[SOGGA] HgIn4As4S (R3m): computed band gap = 0.00 eV
[DFT (LDA)] HfO2 (Pmn21), [100], [010] shear strain component = +3.38%: computed band gap = 3.62 eV [experimental value: unstrained HfO2 (amorphous): band gap 5.7 eV (electron energy loss spectroscopy)]
[TASK] CaTiSeO6 (P312), on the lattice of CaGeSeO6: computed band gap = 3.32 eV
[DFT-HSE06] ordered RbK0.5Na0.5CuAs (Pm): computed band gap = 1.45 eV